## α-cristobalite SiO2(101) with 4.9 single Si-OH groups per nm², reaction O-Hf(C5H5)(NMe2)2* + H2O + H2O → O-Hf(C5H5)(NMe2)(OH)* + HNMe2 + H2O (co-reactant's ligand exchange; following O-H* + HfCp(NMe2)3 → O-Hf(C5H5)(NMe2)2* + HNMe2; the grafted Hf is bonded to one O of the surface), 1.63 nm² surface cell
r2SCAN+rVV10 results
Bader charge of the reacting Hf atom at the transition state: 2.50 e
Bader charge of the reacting N atom at the transition state: -1.22 e